Calculated properties

[MACE-MPA-0+D3(BJ) (machine-learned potential)] Ca3SiO (Pm-3m): longitudinal sound speed in the polycrystalline material = 6.957 km/s, polycrystalline transverse sound velocity = 4.168 km/s, Debye temperature from elastic constants = 498.6 K
[PET-OMAD-S (machine-learned potential)] Ga2In3BAsSb5 (#25): longitudinal sound speed in the polycrystalline material = 3.782 km/s, polycrystalline transverse sound velocity = 2.024 km/s, Debye temperature from elastic constants = 220.9 K
[DFT (PBEsol)] Hf2ZrAlN (#36): longitudinal sound speed in the polycrystalline material = 5.433 km/s, polycrystalline transverse sound velocity = 3.199 km/s, Debye temperature from elastic constants = 413.7 K
[DFT (PBEsol)] Y8Cu5AuZn2 (#139): longitudinal sound speed in the polycrystalline material = 4.352 km/s, polycrystalline transverse sound velocity = 2.367 km/s, Debye temperature from elastic constants = 285.8 K